Computed values

We ran r²SCAN+D3(BJ) on the fcc Cu (001) surface (3.6 Å film) and found that its density of states within about 0.2 eV of the Fermi level is 0.321 states/eV per atom.

When the YSc$_4$N$_5$ (110) surface (I4/m, no. 87) (15.3 Å film) is calculated with LAK, the electron affinity is 3.36 eV.

When the CoZnTe$_2$ (11$\bar{2}$0) surface (R3m, no. 160) (6.2 Å film) is calculated with DFT (PBE), the density of states within about 0.2 eV of the Fermi level is 0.816 states/eV per atom, the spin polarisation near the Fermi level is -0.31 % and the largest spin moment on one atom is 1.592 μB.

When Sn$_\text{In}$ in ScInSi$_2$O$_7$ (C2, no. 5) (1 in 4) is calculated with DFT (r2SCAN), the calculated widest gap near the Fermi level is 2.530 eV and the calculated gap between filled and empty levels is 0.512 eV.